Simulation summary

crystal & space group & functional & colour CIELAB (L*) & colour CIELAB (a*) & colour CIELAB (b*) & colour CIELAB (C*) \\
\hline
Zr3InC2 MAX phase & - & DFT-r2SCAN & 75 & -1 & 4 & 4 \\
Fe4 Pt1 V1 & F-43m & DFT-r2SCAN & 81 & -1 & 1 & 2 \\
Cu9 Gd2 Mn3 P7 & P-6 & DFT-r2SCAN & 76 & 0.00 & 3 & 3 \\
NbV6W5 & Immm & DFT-r2SCAN & 80 & 0.00 & 1 & 1 \\
ordered V2W0.5Mo0.5 & F-43m & DFT-r2SCAN & 84 & -2 & 3 & 4 \\
Eu2 O1 Sc2 Sn2 & I4/mmm & DFT-r2SCAN & 70 & -2 & 4 & 5 \\
SrCu2P4 & I4/mmm & DFT-r2SCAN & 61 & 2 & -7 & 7 \\
Cu2 Ga1 Ni2 & C2/m & DFT-r2SCAN & 79 & 4 & 3 & 5 \\
Cu2 Mg4 Pd1 & R-3m & DFT-r2SCAN & 88 & 2 & 6 & 6 \\
As3 Ir1 Ni4 Y2 & P-4m2 & DFT-r2SCAN & 76 & 0.00 & 3 & 3 \\
Ba1 Cu2 Ge1 & Pmmn & DFT-r2SCAN & 76 & 2 & 9 & 9 \\
Bi3 In7 & Cmmm & r²SCAN+rVV10 & 92 & 0.00 & 3 & 3 \\
HfZr3C2Te2 & P3m1 & DFT-r2SCAN & 71 & 5 & 8 & 10 \\
Al1 B4 Y1 & Pbam & DFT-r2SCAN & 73 & 1 & 4 & 5 \\
Au4 Ba5 Zn1 & P4/mmm & DFT-r2SCAN & 71 & -2 & 8 & 8 \\
Mg6Cu2Al & Immm & DFT-r2SCAN & 94 & -1 & 1 & 1 \\
Ag3 Mg4 Zn2 & C2/m & DFT-r2SCAN & 91 & -1 & 0.00 & 1 \\
Mg8PdCu2 & C2/m & DFT-r2SCAN & 91 & 1 & 1 & 1 \\
Au8 Y1 Zn4 & I4/mmm & DFT-r2SCAN & 89 & 1 & 8 & 8 \\
RhPdZnSn & F-43m & DFT-r2SCAN & 69 & -1 & 7 & 7 \\
C5 Ni1 Rh2 Sr4 & C2/m & DFT-r2SCAN & 65 & 1 & 2 & 2 \\
N6 Sc2 Y1 Zr3 & C2/m & DFT-r2SCAN & 77 & 23 & 70 & 74 \\
Al3 Sr1 Zn2 & P6/mmm & DFT-r2SCAN & 85 & 2 & -2 & 3 \\
Ca3 Ni6 Sn5 & Immm & DFT-r2SCAN & 75 & 1 & 6 & 6 \\
BaMg2Si & P4/nmm & DFT-r2SCAN & 77 & -2 & -2 & 3 \\
Ca2Rh3PdAs4 & P-4m2 & DFT-r2SCAN & 74 & 0.00 & 9 & 9 \\
Ag1 Sn4 Sr1 & P2_1/m & DFT-r2SCAN & 88 & 0.00 & 3 & 3 \\
MgNiRuSi & F-43m & DFT-r2SCAN & 76 & -2 & 8 & 8 \\
Ni1 Pd2 S2 & Ibam & DFT-r2SCAN & 80 & 2 & -2 & 2 \\
Ca2MgGa3Al4 & P-4m2 & DFT-r2SCAN & 81 & 1 & -2 & 2 \\
Au5 In1 Zn3 & P6_3/mcm & DFT-r2SCAN & 90 & 0.00 & 4 & 4 \\
Ba2Au6InSi & R-3m & DFT-r2SCAN & 80 & 2 & 8 & 8 \\